Formula & Symmetry & System & Method & Remark & Result \\
\hline
pristine ($\bar{1}$11) facet of m-ZrO$_2$ & - & surface Zr atom (bonded to 6 O, and to F of the adsorbate; 1.6 Å below the adsorbate-free surface's top heavy atom; one of 2 alike) beside reacted ClF3 (split into ClF (on O and Zr) and 2 × F (on Zr)), adsorbed at a surface density of 0.75 × 10¹⁴ per cm² & r²SCAN on r²SCAN+rVV10 geometries & other products may be lower & Bader effective charge of zirconium in the ground state 2.67 e; Bader charge of Zr with the core hole (hole charge included) 2.74 e; initial-state Zr 3d5/2 CLS range over like atoms (max − min) 0.16 eV \\
monoclinic HfZrO$_4$ (hafnium zirconate) & Pc & Mg–H complex (Mg$_\text{Hf}$–H$_\text{i}$), polar o-phase, (001) planes stacked Hf/Zr/Hf/Zr, q = -1 & r2SCAN & - & Bader effective charge of an individual Zr atom at a distance of 3.1 Å from the defect center 2.65 e; Bader effective charge of an individual O atom at a distance of 3.1 Å from the defect center -1.35 e; Bader effective charge of an individual Hf atom at a distance of 3.1 Å from the defect center 2.63 e; Bader effective charge of an individual Zr atom at a distance of 3.2 Å from the defect center 2.65 e; Bader effective charge of an individual Hf atom at a distance of 3.2 Å from the defect center 2.65 e; Bader effective charge of an individual O atom at a distance of 3.3 Å from the defect center -1.35 e \\